Au(111) (clean surface), ordered monolayer of the amine C12H27N (R-NH2 → RNH2*, R = dodecyl), 5.49 molecules per nm², 2 per cell
functional: rev-vdW-DF2
remark: without the herringbone reconstruction; not every molecule is bonded to the surface
count of tail torsion angles in the gauche state: 0 per cell
mean molecule–substrate bond count: 0.5 per molecule
molecule–substrate bond length d(N–Au): 2.36 angstrom

amorphous indium zinc oxide (In:Zn = 1:5 in atomic ratio) with interstitial fluorine, at a site where it rests at charge -1 as a fluoride ion, with F bonded to Zn at 1.96 Å, Zn at 2.04 Å, Zn at 2.10 Å, Fermi level at the conduction band minimum, against ½F2
functional: hybrid DFT (HSE06)
remark: a learned potential made the glass; not checked against measurements; one site in one model
E_f (q = -1): -2.64 eV